{"formula": "a shorted capacitor of polar (Pca21) Hf0.5Zr0.5O2 (001) between Ti-ended TiN(111) electrodes", "case": "8 cation planes thick, ordered alloy, rock-salt TiN strained to fit the film, single domain, polarization counted from cubic fluorite, with Si in place of all the outermost cations at its top interface, polarized away from the top interface", "xc": "PBEsol on r2SCAN+rVV10 geometries", "remark": "not checked against measurements; an interface reacted; the film became distorted at an interface; the reference film became distorted at an interface", "shift of the top interface's electron barrier from the stoichiometric interface's [eV]": 0.59}